DFT (r2SCAN) run on tetragonal ScTi2TaC4 [I4/mmm] finished: Drude plasma frequency = 3.52 eV, root-mean-square Fermi velocity = 6.46 ×10⁵ m/s, bulk resistivity × electron mean free path = 26.6 ×10⁻¹⁶ Ω m², smallest principal plasma frequency = 3.51 eV, Drude plasma energy (maximum over directions) = 3.56 eV, electrical resistivity times electron mean free path (ρ·λ) for transport along the best axis = 25.3 ×10⁻¹⁶ Ω m²